| Formula | Theory | Smallest bond length between N of the adsorbate and Rh of the surface [Å] |
|---|---|---|
| N adatom on Rh(211) | rev-vdW-DF2 | 1.88 |